Simulation summary

crystal, symmetry, functional, remark, net spin moment [Bohr magnetons per atom]
HfS2 (hafnium(IV) sulfide), I41/amd, r2SCAN, -, 0.00
Cs4PtAu3, P-3m1, r2SCAN+rVV10, -, 0.00
GeMgRb2Se4, C2, r2SCAN+rVV10, -, 0.00
Ac2BiPo, P4/mmm, r2SCAN, -, 0.00
Zr2SnH, I4/mcm, r2SCAN, -, 0.00
SrGa3Sn, I4mm, r2SCAN, -, 0.00
WB2O6, Cm, PBEsol, -, 0.00
SbTh3, I-4, r2SCAN, -, 0.00
Mg6SbPN2, Imm2, r2SCAN, -, 0.00
Al2C, Fm-3m, r2SCAN, -, 0.00
B4HoSc, P6/mmm, r2SCAN, 4f moments left out, 0.00
K3Ba3SbP2, P-62m, r2SCAN+rVV10, -, 0.00
PdGe2Se2, R-3, r2SCAN+rVV10, -, 0.00
CsHg2, Imma, PBEsol, -, 0.00
SnS2 (stannic sulfide), Pmmn, HSE06+D3, -, 0.00
BiSCl (bismuth thiochloride), P3m1, r2SCAN+rVV10, -, 0.00
BiClF4Tl2, P4/mmm, r2SCAN+rVV10, -, 0.00
Cs2Se3, Imm2, r2SCAN+rVV10, -, 0.00
S3TaTeTl3, R3m, r2SCAN+rVV10, -, 0.00
LuScIr2, Fm-3m, r2SCAN, -, 0.00
Ba2BrF5Pb, P4mm, r2SCAN+rVV10, -, 0.00
Ba2GaSn, Amm2, r2SCAN, -, 0.15
As2GeRu3Y3, P-62m, r2SCAN, the magnetic order is undecided, 0.02
Co2O6PrTm, R3, r2SCAN, 4f moments left out, 0.00